r2SCAN ΔSCF on r2SCAN+rVV10 geometries gives a C atom (in C4H9Cl2HfO; bonded to O and 3 C) of the adsorbed product of the step O-HfCl3* + tBuOH → O-HfCl2(OtBu)* + HCl (earlier: HfCl4 binds at O-H and loses Cl as HCl) on α-cristobalite SiO2(101) with 4.9 single silanols per nm² (coverage 0.61 per nm²) (remark: its lab check passed, but had no case like this; the product may have lower forms) a C 1s binding energy (referenced to the vacuum level of the adsorbate-free surface, calibrated to one measured line) of 292.05 eV.